Calculated properties

crystal	symmetry	system	method	remark	result
rhombohedral Fe2CoNi2	R-3m	(0001) face, 10.1 Å slab	PET-OMat-S (machine-learned potential)	-	surface energy 1.77 J m-2
Ti3Pt2PdZn2Al	Amm2	neutral Pt vacancy, 27-atom cell, from the pure elements	BEEF-vdW	doubtful: it includes the strain energy of another functional's geometry	formation energy E_f 3.36 eV
monoclinic La2NiPdZn	Cm	-	optB88-vdW	-	average volume per atom 22.0 Å³ per atom
monoclinic ordered PbS0.2Te0.8	C2/m	-	r2SCAN meta-GGA	doubtful	electron effective mass 0.17 m0
monoclinic Tl2PdHgCl6	C2/m	Pb_Tl defect, 1 in every 6 substituted	PET-OMat-S (machine-learned potential)	-	substitution energy E_sub -0.17 eV
cubic Y6Al2C	Fm-3m	(111) face, 16.6 Å slab	r2SCAN+SOC	-	WF 3.63 eV
tetragonal SrCaSb	I4/mmm	-	r2SCAN meta-GGA	-	unit-cell parameter a 4.893 Å; lattice parameter c 17.34 Å; mass density 3.992 g/cm^3; mean nearest-neighbour distance 3.351 Å; minimum atomic pair distance r_min 3.334 Å
YCu2Ga2	P4/nmm	(100) surface, 6.1 Å film	r2SCAN meta-GGA	-	mean nearest-neighbour distance 2.512 Å; geometric slab thickness excluding atomic radii 4.469 Å; minimum atomic pair distance r_min 2.312 Å
tetragonal B2CS	I-42d	-	PBEsol+D3(BJ)	-	average volume per atom 8.6 Å³ per atom
Hf2TaSe6	-	freestanding sheet	rMS-RPBEl	-	WF 4.77 eV
hexagonal HfCo2Ga	P63/mmc	-	MACE-MPA-0 (machine-learned potential)	-	bulk elastic modulus 165 GPa
tetragonal germanium(IV) sulfide	I-42d	Be_Ge defect, 1 in every 10 substituted	r2SCAN meta-GGA	-	net spin magnetization integrated over the cell 1.999 Bohr magnetons; highest spin magnetic moment among all atomic sites 0.290 Bohr magnetons
monoclinic CaV2O5	P21/m	-	SCAN+rVV10	-	highest spin magnetic moment among all atomic sites 0.986 Bohr magnetons
CoPt9Pd2	P4/mmm	-	vdW-DF2	not the ground state	mean density of states in a window of roughly ±0.4 eV centred on E_F 1.423 states/eV per atom; spin polarization near the Fermi level -13.51 %; highest spin magnetic moment among all atomic sites 1.921 Bohr magnetons
Al3In5P2Sb6	Pm	-	DFT (PBEsol)	-	energy relative to the composition-weighted average of Al4PSb3 and In4PSb3 in their R3m forms 9.244 meV/atom
tetragonal ScHfIr2	I4/mmm	(100) face, 4.4 Å slab	DFT (PBEsol)	-	WF 4.02 eV
monoclinic Mg3Ga2SnO8	Cm	neutral V_O defect (site 2 of 8), relative to the pure elements, supercell of 28 atoms	r2SCAN meta-GGA	-	formation energy E_f 5.04 eV
cubic Ba2HfMoO6	Fm-3m	-	r2SCAN meta-GGA	-	mean density of states in a window of roughly ±0.4 eV centred on E_F 0.280 states/eV per atom; spin polarization near the Fermi level 99.31 %; highest spin magnetic moment among all atomic sites 1.236 Bohr magnetons
Ti2MoFe	P4/mmm	-	PET-OMat-S (machine-learned potential)	without LO-TO splitting	highest optical phonon frequency at Γ 309 cm⁻¹
hexagonal InGaO3	-	Re_Ga defect, 25% Re-doped	revM06	doubtful: the moment doesn't fit the electron count, so bands are partly filled on this k-mesh	net spin magnetization integrated over the cell 0.625 Bohr magnetons; highest spin magnetic moment among all atomic sites 0.509 Bohr magnetons
tetragonal LaScP	I4/mmm	Lu_Sc defect, 1 in every 10 substituted	HSE03	-	mean density of states in a window of roughly ±0.4 eV centred on E_F 0.939 states/eV per atom
trigonal TiNbCo8Al2	P3m1	neutral Co_Al defect (next to 3 Al, 12 Co and 1 Ti), relative to the pure elements, supercell of 36 atoms	BEEF-vdW	doubtful: it includes the strain energy of another functional's geometry	formation energy E_f 0.97 eV
Ba4SbTe2Br	I4/mmm	-	r2SCAN meta-GGA	-	directionally averaged hole effective mass (harmonic mean) 0.424 m0
triclinic GaS2	P-1	freestanding sheet, 3 monolayers	HSE06+D3	-	mean nearest-neighbour distance 2.206 Å; geometric thickness (center to center of the outermost atoms) 13.08 Å; average interlayer distance d 5.174 Å